First-principles data

CePt3Si [P4mm]
functional: r²SCAN
occupation n_5d per Ce atom: 2.1
normalized first moment of the occupied Ce 5d projected density of states about E_F: -3.43 eV
occupation n_4f per Ce atom: 1.2
normalized first moment of the occupied Ce 4f projected density of states about E_F: -0.50 eV
occupation n_5d per Pt atom: 9.0
normalized first moment of the occupied Pt 5d projected density of states about E_F: -3.86 eV

Fe14RhIr [P4/mmm, tetragonal]
functional: r²SCAN
occupation n_3d per Fe atom: 6.7
normalized first moment of the occupied Fe 3d projected density of states about E_F: -2.43 eV
occupation n_4d per Rh atom: 8.4
normalized first moment of the occupied Rh 4d projected density of states about E_F: -3.09 eV
occupation n_5d per Ir atom: 8.1
normalized first moment of the occupied Ir 5d projected density of states about E_F: -3.33 eV

Eu4Bi2O [I4/mmm, tetragonal]
functional: r2SCAN+rVV10
occupation n_6p per Bi atom: 3.7
normalized first moment of the occupied Bi 6p projected density of states about E_F: -2.37 eV
occupation n_2p per O atom: 4.8
normalized first moment of the occupied O 2p projected density of states about E_F: -4.86 eV

La8MgHf4O20 [Pm]
functional: r²SCAN
occupation n_5d per La atom: 1.1
occupied La 5d band centre relative to the VBM: -5.17 eV
occupation n_4f per La atom: 0.2
occupied La 4f band centre relative to the VBM: -4.20 eV
occupation n_5d per Hf atom: 1.8
occupied Hf 5d band centre relative to the VBM: -5.74 eV

Mg2FeCoGe2 [Ibam, orthorhombic]
functional: r²SCAN
occupation n_3d per Fe atom: 6.8
normalized first moment of the occupied Fe 3d projected density of states about E_F: -2.67 eV
occupation n_3d per Co atom: 7.9
normalized first moment of the occupied Co 3d projected density of states about E_F: -2.24 eV
occupation n_4s per Ge atom: 1.6
normalized first moment of the occupied Ge 4s projected density of states about E_F: -9.14 eV

PuOSe [P4/nmm, tetragonal]
functional: r²SCAN
occupation n_6d per Pu atom: 1.5
occupied Pu 6d band centre relative to the VBM: -3.93 eV
occupation n_5f per Pu atom: 5.0
occupied Pu 5f band centre relative to the VBM: -1.87 eV
occupation n_2p per O atom: 4.7
occupied O 2p band centre relative to the VBM: -4.59 eV

Ca4NiPt [C2/c, monoclinic]
functional: r²SCAN
occupation n_3d per Ni atom: 9.2
normalized first moment of the occupied Ni 3d projected density of states about E_F: -1.47 eV
occupation n_5d per Pt atom: 9.5
normalized first moment of the occupied Pt 5d projected density of states about E_F: -3.09 eV

LaAg2ZnF8 [P-1, triclinic]
functional: r²SCAN
occupation n_4d per Ag atom: 9.6
normalized first moment of the occupied Ag 4d projected density of states about E_F: -1.95 eV
occupation n_5d per La atom: 0.9
normalized first moment of the occupied La 5d projected density of states about E_F: -4.72 eV
occupation n_4f per La atom: 0.2
normalized first moment of the occupied La 4f projected density of states about E_F: -3.83 eV

Ac2NCl3 [Ibam, orthorhombic]
functional: r2SCAN+rVV10
occupation n_6d per Ac atom: 1.4
occupied Ac 6d band centre relative to the VBM: -2.27 eV
occupation n_5f per Ac atom: 0.4
occupied Ac 5f band centre relative to the VBM: -1.94 eV
occupation n_2p per N atom: 3.8
occupied N 2p band centre relative to the VBM: -0.40 eV

Ba9Nb10O30 [P-1, triclinic]
functional: r²SCAN
occupation n_5p per Ba atom: 5.9
normalized first moment of the occupied Ba 5p projected density of states about E_F: -13.69 eV
occupation n_4d per Nb atom: 2.8
normalized first moment of the occupied Nb 4d projected density of states about E_F: -5.31 eV
occupation n_2p per O atom: 5.0
normalized first moment of the occupied O 2p projected density of states about E_F: -5.48 eV

AmBr2F [Cm, monoclinic]
functional: r2SCAN+rVV10
occupation n_6d per Am atom: 1.2
occupied Am 6d band centre relative to the VBM: -3.11 eV
occupation n_5f per Am atom: 6.2
occupied Am 5f band centre relative to the VBM: -0.63 eV
occupation n_4p per Br atom: 5.3
occupied Br 4p band centre relative to the VBM: -1.72 eV

YSc2ZrN4 [R3m, rhombohedral]
functional: r²SCAN
occupation n_2p per N atom: 4.2
normalized first moment of the occupied N 2p projected density of states about E_F: -4.00 eV

CuSeO3 [C2/m, monoclinic]
functional: r2SCAN+U+rVV10
occupation n_3d per Cu atom: 9.2
occupied Cu 3d band centre relative to the VBM: -3.55 eV
occupation n_4p per Se atom: 2.1
occupied Se 4p band centre relative to the VBM: -5.21 eV
occupation n_2p per O atom: 5.0
occupied O 2p band centre relative to the VBM: -3.31 eV

Hf2MnFe5B2 [P4/mbm, tetragonal]
functional: r²SCAN
occupation n_2p per B atom: 2.8
normalized first moment of the occupied B 2p projected density of states about E_F: -3.98 eV

Na3PaHf2S6 [C2/m, monoclinic]
functional: r²SCAN
occupation n_6d per Pa atom: 2.7
occupation n_5f per Pa atom: 1.8
normalized first moment of the occupied Pa 5f projected density of states about E_F: -1.48 eV
occupation n_5d per Hf atom: 2.9
occupation n_3p per S atom: 4.7
normalized first moment of the occupied S 3p projected density of states about E_F: -4.61 eV

PrGaO3 [Pnma, orthorhombic]
functional: r²SCAN
occupation n_2p per O atom: 4.9
occupied O 2p band centre relative to the VBM: -1.72 eV

Y2Ni3Ge [R-3m, rhombohedral]
functional: r²SCAN
occupation n_4d per Y atom: 2.3
normalized first moment of the occupied Y 4d projected density of states about E_F: -2.47 eV
occupation n_3d per Ni atom: 8.8
normalized first moment of the occupied Ni 3d projected density of states about E_F: -2.01 eV
occupation n_4s per Ge atom: 1.4
normalized first moment of the occupied Ge 4s projected density of states about E_F: -9.42 eV

La3AgAu2 [P4/mmm, tetragonal]
functional: r²SCAN
occupation n_5d per La atom: 2.2
normalized first moment of the occupied La 5d projected density of states about E_F: -2.18 eV
occupation n_4f per La atom: 0.2
normalized first moment of the occupied La 4f projected density of states about E_F: -1.88 eV
occupation n_4d per Ag atom: 9.7
normalized first moment of the occupied Ag 4d projected density of states about E_F: -5.03 eV

Li2NiW2O8 [P-1]
functional: r2SCAN+U
occupation n_3d per Ni atom: 8.2
occupied Ni 3d band centre relative to the VBM: -2.29 eV
occupation n_5d per W atom: 3.0
occupied W 5d band centre relative to the VBM: -4.23 eV
occupation n_2p per O atom: 4.9
occupied O 2p band centre relative to the VBM: -2.64 eV

Y2Ir5AlB2 [P4/mbm, tetragonal]
functional: r²SCAN
occupation n_4d per Y atom: 2.2
normalized first moment of the occupied Y 4d projected density of states about E_F: -3.64 eV
occupation n_5d per Ir atom: 7.9
normalized first moment of the occupied Ir 5d projected density of states about E_F: -3.48 eV
occupation n_3p per Al atom: 2.3
normalized first moment of the occupied Al 3p projected density of states about E_F: -3.95 eV

V2WRu [P4/mmm, tetragonal]
functional: r²SCAN
occupation n_3d per V atom: 3.8
normalized first moment of the occupied V 3d projected density of states about E_F: -2.42 eV
occupation n_5d per W atom: 5.1
normalized first moment of the occupied W 5d projected density of states about E_F: -2.72 eV
occupation n_4d per Ru atom: 7.3
normalized first moment of the occupied Ru 4d projected density of states about E_F: -3.34 eV

Ga-1212 Sr2EuCu2GaO7
functional: r2SCAN+U
occupation n_5d per Eu atom: 1.2
occupied Eu 5d band centre relative to the VBM: -3.37 eV
occupation n_4f per Eu atom: 6.3
occupied Eu 4f band centre relative to the VBM: -1.09 eV
occupation n_3d per Cu atom: 9.2
occupied Cu 3d band centre relative to the VBM: -3.76 eV

Ce2PaS6 [Immm, orthorhombic]
functional: r²SCAN
occupation n_3p per S atom: 4.4
normalized first moment of the occupied S 3p projected density of states about E_F: -2.84 eV

Sr4CaO5 [I4/m]
functional: r²SCAN
occupation n_2p per O atom: 5.4
occupied O 2p band centre relative to the VBM: -0.81 eV

LaMn2Si3 [Cmcm, orthorhombic]
functional: r²SCAN
occupation n_3p per Si atom: 2.8
normalized first moment of the occupied Si 3p projected density of states about E_F: -4.04 eV

HgMn4PaS8 [R3m, rhombohedral]
functional: r²SCAN
occupation n_5d per Hg atom: 9.9
normalized first moment of the occupied Hg 5d projected density of states about E_F: -7.15 eV
occupation n_3d per Mn atom: 5.3
normalized first moment of the occupied Mn 3d projected density of states about E_F: -3.09 eV
occupation n_6d per Pa atom: 2.7
occupation n_5f per Pa atom: 1.7

Ti10Ga3Sb3 [P-62m, hexagonal]
functional: r²SCAN
occupation n_3d per Ti atom: 3.0
normalized first moment of the occupied Ti 3d projected density of states about E_F: -1.47 eV
occupation n_4s per Ga atom: 1.2
normalized first moment of the occupied Ga 4s projected density of states about E_F: -6.64 eV
occupation n_4p per Ga atom: 2.7
normalized first moment of the occupied Ga 4p projected density of states about E_F: -2.39 eV

Fe2Ni [Cmcm, orthorhombic]
functional: r²SCAN
occupation n_3d per Fe atom: 6.7
normalized first moment of the occupied Fe 3d projected density of states about E_F: -3.07 eV
occupation n_3d per Ni atom: 8.8
normalized first moment of the occupied Ni 3d projected density of states about E_F: -2.77 eV

Ti5AuIn4 [P4/mmm, tetragonal]
functional: r²SCAN
occupation n_5p per In atom: 2.5
normalized first moment of the occupied In 5p projected density of states about E_F: -3.18 eV

Ca3ZnON2 [P4/mmm]
functional: r²SCAN
occupation n_3d per Zn atom: 9.9
occupied Zn 3d band centre relative to the VBM: -7.26 eV
occupation n_2p per O atom: 5.4
occupied O 2p band centre relative to the VBM: -3.30 eV
occupation n_2p per N atom: 4.8
occupied N 2p band centre relative to the VBM: -1.89 eV

GaSn4 [C2/m]
functional: r²SCAN
occupation n_4s per Ga atom: 1.4
normalized first moment of the occupied Ga 4s projected density of states about E_F: -5.28 eV
occupation n_4p per Ga atom: 1.8
normalized first moment of the occupied Ga 4p projected density of states about E_F: -4.14 eV
occupation n_5s per Sn atom: 1.6
normalized first moment of the occupied Sn 5s projected density of states about E_F: -6.60 eV

K2MgMnCl6 [R-3m, rhombohedral]
functional: r2SCAN+U+rVV10
occupation n_3p per K atom: 6.0
occupied K 3p band centre relative to the VBM: -12.61 eV
occupation n_3d per Mn atom: 5.2
occupied Mn 3d band centre relative to the VBM: -2.85 eV
occupation n_3p per Cl atom: 5.7
occupied Cl 3p band centre relative to the VBM: -2.36 eV